{"formula": "hydroxylated m-HfO2(-111) (2.3 terminal OH and 2.3 μ-OH per nm²)", "case": "band of the bend of OH bonded to two Hf (the 4th highest in wavenumber of 6 such; one mode per cell) at the reacting site after the step O-H* + TaCl5 → O-TaCl4* + HCl, 1.3 nm² cell", "xc": "GGA-PBEsol", "remark": "not checked against measurements; the product may have lower forms", "out-of-plane IR intensity per cell [km/mol]": 0.8}
{"formula": "CH2CCHC adsorbed on Ir(111) precovered with 3.9 N per nm²", "case": "1.03 nm² cell", "xc": "r²SCAN+rVV10//rev-vdW-DF2", "remark": "the same calculation in rev-vdW-DF2 missed its lab check on clean surfaces", "formation energy ΔE_f with respect to gaseous CH4 and H2 [eV]": 4.68, "shift in adsorption energy vs. the clean surface (positive if weaker) [eV]": 0.85}
{"formula": "Si3H8* ⟶ SiH3SiH2SiH2* + H* on a 4.0 nm⁻² Cp-precovered, Si-terminated CoSi2(111) surface", "case": "1.49 nm² cell", "xc": "harmonic transition-state theory on r²SCAN+rVV10//rev-vdW-DF2", "remark": "the same calculation in rev-vdW-DF2 missed its lab check on clean surfaces' barriers; the layer has a lower arrangement that the search missed", "base-10 logarithm of the forward reaction rate constant in s⁻¹ at 200 °C": -1.3, "base-10 logarithm of the forward reaction rate constant in s⁻¹ at 300 °C": 1.0, "base-10 logarithm of the forward reaction rate constant in s⁻¹ at 400 °C": 2.6, "log10 of the reactive sticking coefficient at 300 °C, neglecting site blocking by the layer": -10.0}
{"formula": "(Mg, W) co-doped BaZrO3 perovskite (1 Mg and 1 W on Zr sites per 8 f.u.)", "case": "lowest arrangement found, stress-free, space group C2/m, pseudocubic axes a ≤ b ≤ c, single domain at 0 K and fixed strain", "xc": "GGA-PBEsol", "remark": "the same calculation in r2SCAN+rVV10 missed its lab check", "average static permittivity ⟨ε_s⟩": 103, "static relative permittivity along the a axis": 130, "static dielectric constant along b": 130, "static dielectric constant along c": 50.9}
{"formula": "bare Pt(111)", "case": "surface Pt atom (bonded to 9 Pt, and to W of the adsorbate; 0.1 Å above the adsorbate-free surface's top heavy atom; Pt-Pt 2.74 to 2.86 Å, Pt-adsorbate W 2.89 Å) beside the adsorbed product of the step W(CO)5* → W(CO)4* + CO* (earlier: W(CO)6 dissociates at its bond to CO), coverage 0.94 per nm²", "xc": "PBEsol ΔSCF on r²SCAN+rVV10 geometries", "remark": "its lab check passed, but had no case like this; the program warned about the relaxation's electronic state; the product may have lower forms", "E_B(Pt 4f7/2) (E_F = 0, calibrated to one experimental line) [eV]": 70.86, "XPS chemical shift of Pt 4f7/2 from the substrate component [eV]": -0.20}
{"formula": "vapor-phase conversion of HfI4 and BCl3 into HfClI3 and BCl2I by exchange of ligands", "xc": "PW6B95-D3(BJ)//ωB97X-D3(BJ)", "remark": "not checked against measurements", "H(TS) − ΣH(isolated starting reactants) at 298 K for step 2 of 2 on the singlet path [kJ/mol]": 21.6}
{"formula": "gaseous Si(NH2)(OMe)3", "case": "name: aminotrimethoxysilane", "xc": "G0W0@ωB97X-D3(BJ)//ωB97X-D3(BJ)", "IE of occupied level 13, numbered from the top with degenerate levels merged [eV]": 16.4, "IE of occupied level 14, numbered from the top with degenerate levels merged [eV]": 17.2, "IE of occupied level 15, numbered from the top with degenerate levels merged [eV]": 18.1}
{"formula": "GeO2/Ge(111)", "case": "O atom (bonded to 2 Ge at 1.73 to 1.79 Å with an angle of 136°; 3.6 Å from the defect's centre; 0.5 Å into the amorphous GeO2 from the interface) at a Ge dangling bond (backed by three Ge) (charge 0; spin moment 1 μB; 1.0 Å into the Ge from the interface) in a stack", "xc": "HSE06 ΔSCF", "remark": "atoms' shifts narrowly missed their lab check; one small model of the interface; the mean of any spin-split line", "O 1s core-level shift relative to the same atom in the defect-free structure [eV]": -0.01}
{"formula": "Zn and Zr co-doped wurtzite AlN (8.33% and 8.33% of cation sites, respectively)", "case": "(0001) film at +3% biaxial strain, one quasi-random Al40Zn4Zr4N48 cell, lowest unconstrained path found for polarization reversal in 48 formula units", "xc": "GGA-PBEsol", "remark": "not checked against measurements", "polarization switching barrier [meV per formula unit]": 62.9}
{"formula": "clean (110) surface of molybdenum", "case": "band of the symmetric Mo-Cl stretch of Cl bonded to three Mo (mixed with the symmetric W-Cl stretch of Cl bonded to Mo and W; one mode per cell) at the reacting site after the step WCl5 → WCl4* + Cl*, 1.1 nm² cell", "xc": "rev-vdW-DF2", "remark": "not checked against measurements; the product may have lower forms", "out-of-plane IR intensity per cell [km/mol]": 2.0}
{"formula": "gas-phase oxidative addition of SiH2Cl2 to Ir(Me-amd)(CO)2, giving Ir(Me-amd)(SiH2Cl)Cl(CO)2", "case": "Me-amd: N,N'-dimethylacetamidinate", "xc": "PBE0-D3(BJ)//ωB97X-D3(BJ)", "remark": "the same calculation in ωB97M-V missed its lab check on transition metals' reaction enthalpies; the path may end in a higher isomer of the product", "298 K reaction enthalpy [kJ/mol]": -44.3}
{"formula": "gaseous SbCl3(NH3)", "case": "name: amminetrichloroantimony", "xc": "binary-encounter-Bethe (BEB) theory on G0W0 levels//ωB97X-D3(BJ)", "remark": "not checked against measurements", "k_iz (Maxwellian, T_e = 2 eV) [m³/s]": 5e-16, "k_iz (Maxwellian, T_e = 3 eV) [m³/s]": 4.3e-15, "k_iz (Maxwellian, T_e = 5 eV) [m³/s]": 2.8e-14, "k_iz (Maxwellian, T_e = 10 eV) [m³/s]": 1.4e-13}
{"formula": "α-cristobalite SiO2(101) with 4.9 single silanols per nm²", "case": "band of the bend of OH bonded to Si (mixed with the Si-O stretch of OH bonded to Si; motion of the slab's own bonds; 2 modes per cell) at the reacting site before the step O-H* + SiMe3(NC4H8) → O-SiMe2(NC4H8)* + CH4, 1.6 nm² cell", "xc": "rev-vdW-DF2", "remark": "not checked against measurements", "out-of-plane IR intensity per cell [km/mol]": 27}
{"formula": "amorphous In-Ga-Zn-O (In:Ga:Zn = 2:1:3)", "case": "In atom (bonded to 5 O; 3.20 Å from the defect) at an O vacancy holding two H (charge 0; as two H on metals; the missing O was bonded to 1 Ga and 3 Zn; nearest metals Zn at 1.9 Å, Zn at 2.0 Å, Zn at 2.5 Å, Ga at 3.2 Å and Zn at 3.3 Å)", "xc": "r²SCAN", "remark": "not checked against measurements; a learned potential made the glass; with the core hole its sign may differ", "In 1s BE shift (initial state only) vs. mean In BE of the defect-free film [eV]": -0.25, "initial-state ΔBE(In 1s) vs. the same atom without the defect [eV]": -0.51}
{"formula": "Al_5 cluster on a 1T-HfS2 monolayer", "case": "unreacted with the surface", "xc": "GGA-PBEsol", "remark": "the same calculation in r2SCAN+rVV10 missed its lab check", "ΔE(upright or heaped − flat-lying) [eV]": -0.13}
{"formula": "stibnite (Sb2S3)", "case": "Pd at the Sb position, on the 4c site with 5 S neighbours at a mean 2.70 Å", "xc": "r²SCAN+rVV10 with HSE06 band edges", "remark": "such peaks were too low in GaN", "vertical emission energy for radiative hole capture by the -3 state [eV]": 0.52}